Simulation summary

We ran DFT-HSE06 on tetragonal CuAlSi2P4 (I-4) and found that its average volume per atom is 18.5 Å³ per atom.
When trigonal TiGe2O6 (P321) is calculated with DFT-HSE06, the E_form is -2.07 eV/atom.
We ran DFT-r2SCAN on rhombohedral Sc2FeCo3 (R-3m) and found that its average volume per atom is 13.9 Å³ per atom.
When MgAs4 (P41212) is measured, the formation enthalpy is -126 kJ/mol (298 K). We ran r2SCAN+rVV10 on tetragonal MgAs4 (P41212) and found that its E_form is -0.30 eV/atom.
We ran DFT-HSE06 on tetragonal Bi2P3N7 (P-421m) and found that its computed lowest direct bandgap is 3.51 eV and its bandgap calculated with spin–orbit coupling (SOC) is 2.47 eV.
When triclinic BiGe24Si11O71F (P1) is calculated with DFT-r2SCAN, the total magnetic moment per atom is 0.00 μ_B/atom.
When orthorhombic Zr4Si3As4Te (Pmm2) is calculated with DFT-r2SCAN, the B0 is 110 GPa.
When rhombohedral Co2TcO4(OH)3 (R-3) is calculated with r2SCAN+U+rVV10, the shear modulus G is 16 GPa and the E-modulus is 43 GPa.